clean Pt(111), reaction MoF6 → MoF5* + F*, cell footprint 1.07 nm² by optB88-vdW//r²SCAN+rVV10 (remark: r2SCAN+rVV10 missed its lab check on barriers; a higher saddle may lie on the way; its electronic state is in doubt) -> E_TS − E(separated reactants) 0.51 eV
gaseous HfMeCl2, name: dichloro(methyl)hafnium by ωB97M-V//ωB97X-D3(BJ) -> energy of the optimised cation relative to the vertically ionised molecule -0.38 eV, energy of the optimised anion relative to the vertically formed anion -0.03 eV
Al3Ni5 (Cmmm, No. 65), site-exchange disorder, direction-averaged, atomic motion neglected, long-range order 0.00, ordered limit 1, random limit 0 by PBEsol + Kubo-Greenwood (remark: not checked against measurements; a cell changed shape, which a film might not allow) -> ρ_res 62.0 μΩ·cm
clean (100) surface of TiN, reaction Hf(NMe2)4 → Hf(NMe2)3* + NMe2* (dissociative adsorption), cell cross-section 1.16 nm² parallel to the surface by rev-vdW-DF2//r²SCAN+rVV10 (remark: r2SCAN+rVV10 missed its lab check on barriers; crowded by its periodic images; its electronic state is in doubt) -> activation energy from the adsorbed state 1.17 eV, saddle-point energy relative to the separated reactants -1.35 eV, barrier for the reverse reaction 0.68 eV, E_a,overall (largest energy increase from any state to a later one) 1.17 eV